hydrogenated amorphous silicon carbonitride (SiCN:H) with 21% H (modelled as Si46N32C26H28), one Ne atom, at one cell's bottleneck, in a ring of 9 Si, 4 C and 5 N atoms, centred 1.45 Å from the nearest atom of the undisturbed glass, closest contact Ne to H 1.82 Å
functional: PBE0-D3(BJ) on r2SCAN+rVV10 geometries
remark: not checked against measurements; the glass is a bond-switching model
permeation energy barrier ΔE_perm (top of the easiest pathway through the glass, with the free gas as zero): 1.03 eV
diffusion barrier (highest point on the lowest-barrier path through the glass, relative to the lowest-energy site): 1.05 eV

the gas-phase dissociative electron attachment e⁻ + CHF=CH → C2H2 + F⁻, parent molecule: 2-fluorovinyl radical
functional: B2GP-PLYP-D3(BJ)//ωB97X-D3(BJ)
remark: not checked against measurements
minimum energy thermochemically required for the reaction at 0 K: -1.50 eV

clean Pt(111), one impact of a neutral 6.8 eV Xe atom, incident angle 45° (0° = normal), undeflected path 0.70 Å from one Pt and 1.57 Å from a second, both in the top layer, sample at 0 K, depths referenced to the topmost host atom, negative outward
functional: r2SCAN molecular dynamics
remark: one trajectory, not a mean
depth of the incident particle at 129.4 fs: -1.77 Å
depth of the incident particle at 141.4 fs: -1.79 Å
depth of the incident particle at 201 fs: -2.60 Å
depth of the incident particle at 230.1 fs: -3.07 Å
depth of the incident particle at 259.1 fs: -3.54 Å
depth of the incident particle at 317.6 fs: -4.46 Å

gas-phase reaction VBr4 → VBr3 + Br
functional: PBE0-D3(BJ)
bond strength as the dissociation enthalpy at T = 298 K: 232.9 kJ/mol
ΔS(298 K, 1 bar) for the reaction: 146 J/(mol K)

gas-phase reaction B(OiPr)3 + NH3 → B(NH2)(OiPr)2 + iPrOH
functional: transition-state theory on ωB97M-V//PBE0-D3(BJ)
remark: not checked against measurements; the barrier from the reactants' complex may be much higher
log10 of the effective first-order rate constant in s⁻¹ for 100 Pa of coreactant at 200 °C: -10.1
log10 of the effective first-order rate constant in s⁻¹ for 100 Pa of coreactant at 300 °C: -7.9
log10 of the effective first-order rate constant in s⁻¹ for 100 Pa of coreactant at 400 °C: -6.4

amorphous indium gallium zinc oxide with an atomic ratio of In:Ga:Zn = 1:3:2, O atom (bonded to 2 Ga and 1 Zn at 1.83 to 2.02 Å) (the lower in coupling of 2 such), quenched structure 5, no defects
functional: r²SCAN
remark: such values missed their lab check; a learned potential made the glass
C_Q (e²qQ/h) of ¹⁷O: -4.68 MHz
EFG asymmetry parameter η: 0.73

the aqueous equilibrium [Sn(H2O)5]²⁺ + C2H4O7P2⁴⁻ ⇌ [Sn(C2H4O7P2)(H2O)2]²⁻ + 3 H2O, ligand, in any protonation state: 1-hydroxyethane-1,1-diphosphonate
functional: ωB97M-V/C-PCM//B3LYP-D4 with no outer waters
remark: the same calculation in ωB97M-V/SMD missed its lab check
log K for binding at 25 °C: 61.2

Al7BN8 (Cm), In on Al's site, an ordered alloy, on the 4b site with 4 N neighbours at a mean 1.90 Å
functional: r²SCAN
number of unpaired electrons in the +2 charge state: 0.0
number of unpaired electrons in the 0 charge state: 0.0
number of unpaired electrons in the -1 charge state: 1
number of unpaired electrons in the -2 charge state: 0.0
on-site magnetic moment of In in the -1 charge state, integrated over the PAW sphere: 0.07 Bohr magnetons